Calculated properties

When oxygen on the nitrogen site in c-BN (charge -1, atom: B with 3 N at 1.53 Å and 1 B at 1.64 Å, 2.3 Å from the defect) is calculated with HSE06 ΔSCF on r²SCAN geometries (remark: such values missed their lab check, which had only other elements), the binding-energy shift of the B 1s photoemission peak from its position in the defect-free material is -3.06 eV.
We ran r²SCAN ΔSCF on r²SCAN+rVV10 geometries on a B atom (in BCl2; bonded to 2 Cl, and to 2 O of the surface) of reacted BCl3 (split into BCl2 (on Al and O) and Cl (on Al)) on bare, unpassivated (0001) surface of the α polymorph of Al₂O₃ (coverage 0.73 × 10¹⁴ cm⁻²) (remark: not checked against measurements; other products may be lower) and found that its B 1s XPS peak shift in binding energy, referenced to B with 3 bonded Cl neighbours in BCl₃ vapour is -1.33 eV, its B 1s BE shift, initial-state part (reference: B bonded to 3 Cl in gas-phase BCl₃) is -0.29 eV and its B 1s core-level shift minus its initial-state part, relative to B bonded to 3 Cl in gas-phase BCl₃ is -1.04 eV.
When a B atom (bonded to 3 H, and to O of the surface) of intact adsorbed BH3 on SiO₂ (amorphous, 4.1 surface OH per nm²) (coverage 0.69 × 10¹⁴ cm⁻²) is calculated with PBEsol ΔSCF on r²SCAN+rVV10 geometries (remark: not checked against measurements; one small patch, and a learned potential made the glass; the surface is metastable, as it has a lower form; at best metastable, as a reacted form is lower), the B 1s XPS peak shift in binding energy, referenced to B with 3 bonded H neighbours in BH₃ vapour is -3.42 eV.
When a B atom (bonded to 3 F, and to O of the surface) of intact adsorbed BF3 on Si(100)-(2×1) with every dimer capped by one OH and one H, the OH groups aligned on one side of the row (coverage 0.85 × 10¹⁴ cm⁻²) is calculated with PBEsol ΔSCF on r²SCAN+rVV10 geometries (remark: not checked against measurements), the B 1s XPS peak shift in binding energy, referenced to B with 3 bonded F neighbours in BF₃ vapour is -3.85 eV.
When a B atom (in B2H6; bonded to 3 H, and to N of the surface) of reacted B2H6 (rearranged) on a-Si₃N₄ with 4.3 NH₂ sites and 4.3 NH sites per nm² of surface (coverage 0.86 × 10¹⁴ cm⁻²) is calculated with r²SCAN ΔSCF on r²SCAN+rVV10 geometries (remark: not checked against measurements; one small patch, and a learned potential made the glass; the surface is metastable, as it has a lower form; other products may be lower), the B 1s binding energy shift relative to B bonded to 4 H and B in gas-phase B₂H₆ is -3.45 eV, the B 1s chemical shift in the initial-state approximation, referenced to boron bonded to 4 H and one B in the free B₂H₆ molecule is -1.67 eV and the ΔBE_final-state(B 1s) vs. B bonded to 4 H and B in B₂H₆(g) is -1.78 eV.